clean Si(001)-(2×1) under −1.5% biaxial strain, neutral Sb atom on Si's site, cell cross-section 2.29 nm² parallel to the surface
functional: r2SCAN+rVV10
average bond length between a Sb atom in the sixth atomic layer and its host neighbors: 2.54 Å
mean length of the Sb atom's bonds to the host (in the ninth atomic layer): 2.54 Å

clean Si(001)-(2×1) with its surface layer replaced by Ge, neutral Sb atom on Si's site, cell cross-section 2.36 nm² parallel to the surface
functional: r2SCAN+rVV10
mean length of the Sb atom's bonds to the host (in the ninth atomic layer): 2.55 Å